Computed values

crystal	space group	system	theory	CBM depth below vacuum [eV]
Rb3CoH6(110) surface	Fm-3m, cubic	8.9 Å film	HSE	1.59
FrZnBi	-	(11-20) film, about 9 Å thick, with P for the outermost Bi	r²SCAN	2.08
SnGe2Se2Te	Cmc21	(100) surface, 8.7 Å film	N12-SX	3.58
CsClF2	C2/m	(010) surface, 12.1 Å film	TASK	2.15